[PBEsol] tetragonal Cs2PbSnBr4Cl2 (space group I4/mmm, no. 139) (remark: doubtful: the cell and its end members may not have kept one structure): formation energy referenced to the Fm-3m phases of Cs2PbSnBr6 and Cs2PbSnCl6 = 1.207 meV per atom
[PBEsol] tetragonal Cs2PbSnBrCl5 (space group I4mm, no. 107) (remark: doubtful: the cell and its end members may not have kept one structure): formation energy referenced to the Fm-3m phases of Cs2PbSnBr6 and Cs2PbSnCl6 = 0.250 meV per atom